| crystal | space group | case | functional | result |
|---|---|---|---|---|
| BaAl₂Ga₂ | I4/mmm | - | HSE06 | density of states within about 0.2 eV of the Fermi energy 0.151 states/eV per atom |
| MoPtNi₂ | I-4m2 | - | r²SCAN | density of states within about 0.2 eV of the Fermi energy 0.750 states/eV per atom; mean Fermi velocity ⟨vF⟩ 3.205 10⁵ m/s; Drude plasma energy ħω_p averaged over directions 4.246 eV; Drude ħω_p (ab-plane component) 4.866 eV; free-carrier plasma energy in the c direction 2.592 eV; bulk resistivity × MFP, directional mean 10.00 10⁻¹⁶ Ω m² |
| Nb₄N₅ | I4/m | +0.8% (001) biaxial strain | HSE06 | density of states within about 0.2 eV of the Fermi energy 0.163 states/eV per atom; strain energy per atom 2.709 meV per atom; average in-plane normal stress (+ tensile, − compressive) 4.794 GPa |
| Ti₄RuCu₃ | P4mm | - | HSE06 | density of states within about 0.2 eV of the Fermi energy 0.480 states/eV per atom |
| CuZrSe₂ | P-3m1 | - | optB88-vdW | density of states within about 0.2 eV of the Fermi energy 0.454 states/eV per atom; mean Fermi velocity ⟨vF⟩ 4.846 10⁵ m/s |
| V₃S₂ | I4/mmm | under 6 GPa | r2SCAN+rVV10 | density of states within about 0.2 eV of the Fermi energy 0.628 states/eV per atom |
| LuIr | P6₃/mmc | - | HSE12s | density of states within about 0.2 eV of the Fermi energy 0.424 states/eV per atom; mean Fermi velocity ⟨vF⟩ 4.093 10⁵ m/s |
| Ba₂ZrNbO₆ | Fm-3m | - | BEEF-vdW | density of states within about 0.2 eV of the Fermi energy 0.237 states/eV per atom |
| Mn₂P | I4/mcm | strained +2.4% in shear between [001] and [110] | MS-PBEl | density of states within about 0.2 eV of the Fermi energy 1.001 states/eV per atom; strain energy per atom 2.929 meV per atom; stress in shear 3.598 GPa |
| Cu₂GaPSe₄ | I-42m | - | GGA-PBEsol | density of states within about 0.2 eV of the Fermi energy 0.305 states/eV per atom |
| TiTa₂NbC₂ | Pm | - | TM | density of states within about 0.2 eV of the Fermi energy 0.650 states/eV per atom |
| A15 Nb₃Sn | - | - | LDA | density of states within about 0.2 eV of the Fermi energy 1.510 states/eV per atom |
| Pd₃CuGa₂ | P4/mmm | - | LDA | density of states within about 0.2 eV of the Fermi energy 0.335 states/eV per atom |
| SrCu2In5 | C2/m | - | r²SCAN | density of states within about 0.2 eV of the Fermi energy 0.293 states/eV per atom |
| BiTe₂ | C2/m | - | PBEsol+D3 | density of states within about 0.2 eV of the Fermi energy 0.248 states/eV per atom |
| RhPt₂Zn | I-4m2 | - | rev-vdW-DF2 | density of states within about 0.2 eV of the Fermi energy 1.271 states/eV per atom; mean Fermi velocity ⟨vF⟩ 2.062 10⁵ m/s |
| PdAu | Pmma | - | r²SCAN | density of states within about 0.2 eV of the Fermi energy 0.630 states/eV per atom; mean Fermi velocity ⟨vF⟩ 4.285 10⁵ m/s; G_Hill 42.26 GPa; Hill-averaged Young's modulus 117.0 GPa; Poisson's ratio (Hill) 0.384; longitudinal sound velocity vl (polycrystalline) 3.809 km s⁻¹ |
| hexagonal Sc₃In | - | - | vdW-DF-cx | density of states within about 0.2 eV of the Fermi energy 1.927 states/eV per atom |
| InGaNAs | Pm | - | r²SCAN | density of states within about 0.2 eV of the Fermi energy 0.142 states/eV per atom |
| SrCaPt₂Ga | Imm2 | -0.5% (010) biaxial strain | r2SCAN+SOC | density of states within about 0.2 eV of the Fermi energy 0.356 states/eV per atom |
| YTaSb | P4/nmm | - | optB88-vdW | density of states within about 0.2 eV of the Fermi energy 0.534 states/eV per atom |
| Sc₄In₂O | I4/mmm | - | r2SCAN+rVV10 | density of states within about 0.2 eV of the Fermi energy 0.466 states/eV per atom |
| BaPt3Cu2 | P6/mmm | - | r²SCAN | density of states within about 0.2 eV of the Fermi energy 0.455 states/eV per atom; Drude plasma energy ħω_p averaged over directions 3.613 eV; Drude ħω_p (ab-plane component) 3.666 eV; free-carrier plasma energy in the c direction 3.506 eV; bulk resistivity × MFP, directional mean 21.61 10⁻¹⁶ Ω m²; ρ0λ within the basal plane 19.79 10⁻¹⁶ Ω m² |
| In₃GaNSb₃ | R3m | - | r2SCAN+D4 | density of states within about 0.2 eV of the Fermi energy 0.142 states/eV per atom |
| BaMgAu | P4/nmm | - | optB86b-vdW | density of states within about 0.2 eV of the Fermi energy 0.747 states/eV per atom |
| HfPbSe₃Te | P3m1 | - | LDA | density of states within about 0.2 eV of the Fermi energy 0.229 states/eV per atom |
| Fe4GaAlSn2 | Pmmm | - | LDA | density of states within about 0.2 eV of the Fermi energy 1.034 states/eV per atom; degree of spin polarisation around EF -6.66 %; largest local spin magnetic moment μ_spin 0.097 Bohr magnetons |
| Ti2NiAg | P4mm | - | r²SCAN | density of states within about 0.2 eV of the Fermi energy 0.583 states/eV per atom; mean Fermi velocity ⟨vF⟩ 3.490 10⁵ m/s |
| Nb3Ru | Fm-3m | - | HSE06 | density of states within about 0.2 eV of the Fermi energy 0.498 states/eV per atom; mean Fermi velocity ⟨vF⟩ 5.523 10⁵ m/s |
| Ca₂Sn₂SiP | P4mm | - | r²SCAN | density of states within about 0.2 eV of the Fermi energy 0.350 states/eV per atom; Drude plasma energy ħω_p averaged over directions 3.512 eV; Drude ħω_p (ab-plane component) 3.983 eV; free-carrier plasma energy in the c direction 2.298 eV; bulk resistivity × MFP, directional mean 25.63 10⁻¹⁶ Ω m²; ρ0λ within the basal plane 20.14 10⁻¹⁶ Ω m² |
| Ir₃NiSi₂ | P-4m2 | - | r²SCAN | density of states within about 0.2 eV of the Fermi energy 0.535 states/eV per atom; Drude plasma energy ħω_p averaged over directions 7.004 eV; Drude ħω_p (ab-plane component) 7.176 eV; free-carrier plasma energy in the c direction 6.648 eV; bulk resistivity × MFP, directional mean 7.856 10⁻¹⁶ Ω m²; ρ0λ within the basal plane 7.491 10⁻¹⁶ Ω m² |
| TiTaGaC | P-3m1 | on the lattice of HfTaGaC | r²SCAN | density of states within about 0.2 eV of the Fermi energy 0.321 states/eV per atom |